Within r²SCAN+rVV10, RuO4 adsorbed on a full inhibitor layer of CF3COOH (bound by CF3COOH + OH* → C2O2F3* + H2O; 3.4 per nm²) on amorphous SiO2 with 4.1 OH per nm² (1.45 nm² cell) (remark: not checked against measurements; one patch of a glass that a learned potential made; the slab has a lower form) is found to have a molecular adsorption energy (negative if bound) of -0.47 eV. Within optB88-vdW//r²SCAN+rVV10, (cyclopentadienyl)tris(dimethylamido)hafnium adsorbed on Ru (0001), bare (A = 1.01 nm² per cell) (remark: not checked against measurements; crowded by its periodic images) is found to have a molecular adsorption energy (negative if bound) of -2.64 eV.